First-principles data

When K4SbTaO6 in P3 is calculated with PBE, the formation energy per atom is -1.9 eV per atom. When BaSrHfTiO6 in Pmm2 is calculated with SevenNet-l3i5 (machine-learned potential), the formation energy per atom is -3.2 eV per atom.